| Formula | Symmetry | Case | Method | Remark | Result |
|---|---|---|---|---|---|
| Sc-doped monoclinic Hf0.25Zr0.75O2 (P21/c) with Sc on 12.5% of cation sites and charge-compensating vacancies on 3.12% of O sites | - | cell and ions relaxed to zero stress, single Zr21Hf7Sc4O62 SQS cell | r2SCAN+rVV10 | not checked against measurements | shortest pseudocubic lattice parameter 5.140 angstrom; intermediate edge length of the pseudocubic cell 5.191 angstrom; longest edge of the pseudocubic cell 5.287 angstrom |
| gaseous InMe2(OSiH3) | - | name: dimethyl(siloxo)indium | binary-encounter-Bethe (BEB) theory on G0W0 levels//ωB97X-D3(BJ) | this method missed its lab check | peak electron-impact total ionization cross section (TICS) 16.9 Å² |
| the reaction AlH3* → AlH2* + H* on Al/Ru-terminated RuAl(110) | - | - | harmonic transition-state theory on rev-vdW-DF2 | this method missed its lab check on barriers | log10 of the forward rate coefficient in s⁻¹ at 200 °C 12.3; log10 of the forward rate coefficient in s⁻¹ at 300 °C 12.5; log10 of the forward rate coefficient in s⁻¹ at 400 °C 12.6; log10 of the reactive sticking coefficient at 300 °C 0.0 |
| clean a-InGaZnO4 slab | - | reaction N2H4 → NHNH2* + H* (dissociative adsorption), periodic cell with a 1.16 nm² cross section | rev-vdW-DF2//r2SCAN+rVV10 | not checked against measurements; one patch of a glass that a learned potential made | energy change on reactant adsorption (adsorbed minus separated) -1.94 eV; final-state energy referenced to the separated reactants -1.19 eV; reaction energy from infinitely separated reactants to the product, best site found -1.69 eV |
| non-crystalline La2O3 | - | reaction La-O + HBr → La-Br + H-O of one molecule with one La-O bond, for one 2.53 Å bond chosen for a low-energy transition state, attacked La bonded to 6 O, leaving O bonded to 4 La at 98°, 106° and 139° to that bond | r2SCAN+rVV10 | this method missed its lab check on reaction energies; a learned potential made the glass; other bonds change too; the search is unsure in glasses with a metal; the molecule falls apart with no barrier; the attacked bond doesn't fully break; includes a lasting rearrangement of the glass | G(products) − G(reactants) at 25 °C with each gas at 1 bar -2.06 eV; G(products) − G(reactants) at 400 °C with each gas at 1 bar -1.48 eV; G(products) − G(reactants) at 900 °C with each gas at 1 bar -0.74 eV |
| adsorbate-free Pt(111) surface | - | ordered monolayer of the amine C18H39N (R-NH2 → RNH2*, R = octadecyl), areal density 3.75 nm⁻², 1-molecule supercell | r2SCAN+rVV10 on rev-vdW-DF2 geometries | not checked against measurements | per-molecule reaction energy ΔEr (from the uncoated surface and gaseous reactant, ΔEr < 0 favorable) -2.76 eV; surface work function prior to functionalisation 5.84 eV |
| clean (111) surface of Al | - | reaction OMe* + H* → MeOH (ligand's removal by adsorbed hydrogen; following MeOH → OMe* + H*), 1.10 nm² slab cell | RPBE//r2SCAN+rVV10 | not checked against measurements | Ea 0.84 eV; Eb,rev referenced to the adsorbed products 0.70 eV |
| 2H-MoS2 | No. 194 | oxygen at the sulfur position neighboring titanium at the molybdenum position (O_S–Ti_Mo), 2H polytype, at the measured lattice, charge -1, Cs symmetry, local vibrational mode: the 2nd highest of 3 | hybrid DFT (HSE06) | may lie within the host's longitudinal optical band | ω_harm 498 1/cm |